DFT results

## Ba$_2$Ga$_3$Si$_3$In$_2$ in #5
PET-OMat-S (machine-learned potential) results
modulus of rigidity (Hill average): 15.61 GPa
E$_{Hill}$: 41.98 GPa
highest zone-center phonon frequency of the computed cell: 238.5 1/cm
ΔH$_{mix}$ relative to BaGa$_3$In (I4mm) and BaSi$_3$In (I4mm): 29.36 meV per atom
Poisson's ratio (Voigt–Reuss–Hill average): 0.344
longitudinal acoustic velocity (polycrystalline average): 3.500 km s⁻¹

## Zr$_2$Ta$_2$SiGe in #74, (001) biaxial strain, ε = +2%
DFT-r2SCAN results
lattice parameter a: 5.540 Å
cell length b: 5.541 Å
lattice constant c: 14.81 Å
mass per unit volume: 9.424 g/cm3
mean nearest-neighbour (NN) spacing: 2.767 Å
minimum first-shell distance around Zr: 2.815 Å

## MgLu$_2$O$_4$ in #74
DFT-PBEsol results
remark: doubtful
harmonic average of the effective mass of holes over crystal directions: 1.580 mₑ

## SnMo$_2$S$_5$Se in #8, (001) biaxial strain, ε = -3%
r²SCAN+rVV10 results
lowest optical-branch frequency at the BZ center (negative for an imaginary mode): 79.44 1/cm